DFT results

formula & symmetry & system & functional & result \\
\hline
CoRh$_{3}$O$_{6}$ (cobalt rhodium oxide) & No. 33 & - & r2SCAN+U & density 7.15 g/cm³; energy above competing phases 101 meV/atom \\
Nb$_{3}$C (niobium carbide) & No. 12 & no spin & DFT (r2SCAN) & volume 15.2 Å³ per atom \\
LaScC2 & P21/m & - & r2SCAN+rVV10 & volume 18.2 Å³ per atom \\
V$_{5}$CrGa$_{3}$N$_{3}$ (vanadium chromium gallium nitride) & No. 156 & - & DFT (r2SCAN) & largest atomic moment 3.26 μB; magnetisation 0.00 T; size of the spin polarisation at Fermi level 0.00 %; lead of parallel spins over the best other order -68 meV per magnetic atom \\